With B3LYP-D3(BJ) saddle energies with OrbMol vibrations in Eyring rates, we obtain for HF with TFA additive at 120 °C, 15000 Pa (remark: the pressure is the additive's, beside 1,000 Pa of HF) a helper's share of the nitride's rate of 1, a log10 of the nitride's etch rate in nm/min of 0.34 and a log10 of the selectivity for nitride of 8.69.